1. TlTaSe3 (Pnma): a search for surface states (r2SCAN+rVV10) (remark: may differ on a face or cut of like energy; a narrow gap among heavy atoms, without spin-orbit coupling) calculated extent of unoccupied surface states into the band gap 0.00 eV, calculated band gap narrowing due to occupied surface states 0.00 eV, calculated total extent of surface states into the band gap 0.00 eV
2. pyrochlore Bi2Sn2O7 (Fd-3m): a search for surface states (r2SCAN) (remark: the crystal distorts in a learned potential) calculated extent of unoccupied surface states into the band gap 0.19 eV, calculated band gap narrowing due to occupied surface states 0.59 eV, calculated total extent of surface states into the band gap 0.78 eV
3. AgIn2SbTe2 (I-4m2): a search for surface states (r2SCAN) (remark: a narrow gap among heavy atoms, without spin-orbit coupling) calculated extent of unoccupied surface states into the band gap 0.00 eV, calculated band gap narrowing due to occupied surface states 0.00 eV, calculated total extent of surface states into the band gap 0.00 eV
4. Ga2GeTe4 (I-4): a search for surface states (r2SCAN+rVV10) (remark: a learned potential puts a cut that couldn't be used 0.19 J/m² lower; the crystal distorts in a learned potential; a narrow gap among heavy atoms, without spin-orbit coupling) calculated extent of unoccupied surface states into the band gap 0.07 eV, calculated band gap narrowing due to occupied surface states 0.00 eV, calculated total extent of surface states into the band gap 0.07 eV
5. cubic PbTiO3: a search for surface states (r2SCAN) (remark: may differ on a face or cut of like energy; the crystal distorts in a learned potential) calculated extent of unoccupied surface states into the band gap 0.00 eV, calculated band gap narrowing due to occupied surface states 0.00 eV, calculated total extent of surface states into the band gap 0.00 eV
6. Ba2Sc2O5 (Pbam): a search for surface states (r2SCAN) (remark: may differ on a face or cut of like energy) calculated extent of unoccupied surface states into the band gap 0.30 eV, calculated band gap narrowing due to occupied surface states 0.01 eV, calculated total extent of surface states into the band gap 0.31 eV
7. orthorhombic CdP2: a search for surface states (r2SCAN+rVV10) calculated extent of unoccupied surface states into the band gap 0.00 eV, calculated band gap narrowing due to occupied surface states 0.00 eV, calculated total extent of surface states into the band gap 0.00 eV
8. chalcopyrite MgGeAs2: a search for surface states (r2SCAN) (remark: may differ on a face or cut of like energy) calculated extent of unoccupied surface states into the band gap 0.34 eV, calculated band gap narrowing due to occupied surface states 0.00 eV, calculated total extent of surface states into the band gap 0.34 eV